[r²SCAN] tetragonal MnPt4Zn3 (No. 139): distance between the nearest platinum and zinc atoms = 2.65 Å, distance between the nearest manganese and platinum atoms = 2.69 Å
[r²SCAN] monoclinic BaNiN3 (No. 12): shear modulus = 12.0 GPa, Young's modulus = 32.5 GPa, Poisson's ratio σ = 0.35, crystallographic density D_x = 4.12 g cm⁻³, bulk modulus under hydrostatic loading = 35.7 GPa, A^U = 1.9
[r²SCAN] orthorhombic Sr2TbInS5 (No. 36): hole effective mass along the c axis = 1.1 m_e, effective mass of holes in the a direction = 1.3 m_e, b-axis hole mass m_h,b = 4.5 m_e
[r²SCAN+U] quadruple perovskite PrCu3Ru4O12: R(450 nm) = 28 %, R(550 nm) = 24 %, R(633 nm) = 18 %, R(650 nm) = 17 %